First-principles data

When a 6-atom silver nucleus on the clean RuO<sub>2</sub>(110) surface (most stable cluster geometry obtained, surface reaction not included) is calculated with PBEsol (remark: the same calculation in r2SCAN+rVV10 missed its lab check; the slab's magnetism may be an artefact), the energy released per atom when isolated adatoms aggregate into the cluster (positive if exothermic) is 0.79 eV, the energy required to detach a single atom from the cluster onto the bare surface as an isolated adatom is 0.70 eV, the excess energy per atom relative to the bulk metal is 0.66 eV, the mean adsorption energy per atom relative to free atoms (positive = exothermic) is 2.43 eV, the fragmentation energy, N → 4 + 2 atoms, both fragments adsorbed is 0.63 eV and the fragmentation energy, N → 3 + 3 atoms, both fragments adsorbed is 0.82 eV. When HfO<sub>2</sub> in the polar orthorhombic Pca2_1 structure with Ca replacing 3.12% of the cations and O vacancies on 1.56% (compensating) and 3.12% (uncompensated) of the O sites (stress-free, Hf<sub>31</sub>CaO<sub>61</sub> SQS supercell, one configuration) is calculated with r2SCAN+rVV10, the CN_eff(Ca) is 5.9, the average length of bonds to Ca is 2.291 Å, the CN_eff(Hf) is 6.4, the average length of bonds to Hf is 2.125 Å, the CN_eff(O) is 3.4 and the average length of bonds to O is 2.127 Å. We ran harmonic transition-state theory on rev-vdW-DF2 on SiHOC(CH<sub>3</sub>)(CHC(CH<sub>3</sub>)(O))* → SiOC(CH<sub>3</sub>)(CHC(CH<sub>3</sub>)(O))* + H* on Ru(10-11) (remark: this method missed its lab check on barriers; the saddle is mainly another motion than the bond's breaking) and found that its log10(k<sub>f</sub>/s⁻¹) at 200 °C is 12.3, its log10(k<sub>f</sub>/s⁻¹) at 300 °C is 12.4, its log10(k<sub>f</sub>/s⁻¹) at 400 °C is 12.5 and its log₁₀(k_−1/s⁻¹), reverse step, per site with θ = 1 for each reacting adsorbate, T = 300 °C is 6.4. When Sn on Ga's site next to a vacancy of Ga in zinc-blende GaAs (F-43m) (charge -1, spin 1/2, about C1 symmetry, nucleus: As with 4 Ga at 2.45 to 2.48 Å, 4.09 Å from the atom with the most spin) is calculated with PBEsol on HSE06 geometries (remark: probably depends on the cell's size; sensitive to the k-mesh; the isotropic part lacks core polarization; in a test radical the isotropic part was over 25% off the all-electron value), the A<sub>iso</sub>(⁷⁵As) is 14.1 MHz and the ⁷⁵As anisotropic hyperfine constant b (A∥ = a + 2b) is 15.8 MHz.